Simulation summary

r²SCAN+rVV10 predicts that cubic Cd8Te7Se in F-43m has a calculated band gap of 0.96 eV. r²SCAN+rVV10 gives rhombohedral Sc2Ca3S5 in R-3m a formation energy of -2.33 eV/atom. B3LYP, of the electrons alone, at long wavelengths gives rhombohedral SnGe3Se4 in R3 a birefringence of 0.086 and a refractive index of 2.951. Meep, on r²SCAN with the gap of HSE06 predicts that Au3TiTa3O11 in R-3c has an efficiency of a flat lens's zone at 532 nm of 28 %. r²SCAN+rVV10 predicts that defect chalcopyrite zinc indium telluride has a shear modulus of 18 GPa and a Young's modulus of 45 GPa. Boltzmann equation in r²SCAN predicts that orthorhombic BiSnCs in Pnma (temperature: 300) has a mean lattice thermal conductivity in r2SCAN at 300 K of 0.14 W/(m K), a lattice thermal conductivity in its worst direction at 300 K by the Boltzmann equation in r2SCAN of 0.12 W/(m K), a ratio of the best direction's lattice thermal conductivity to the worst's at 300 K by the Boltzmann equation in r2SCAN of 1.31, a mean width of the phonons, as a share of their frequency, at 300 K by the Boltzmann equation in r2SCAN of 7.73 % and a share of the lattice thermal conductivity that is tunnelling between modes at 300 K by the Boltzmann equation in r2SCAN of 34.38 %. r²SCAN+rVV10 predicts that CoRhIrS4 in Imma has a calculated band gap of 0.37 eV. r2SCAN predicts that Y5Cu2Bi in I4/mcm has a calculated band gap of 0.00 eV.